Simulation summary

crystal; system; method; bond length from Hf to Cl [Å]
aqueous [HfCl6]²⁻; octahedral, singlet; B3LYP-D4/C-PCM with no outer waters; 2.499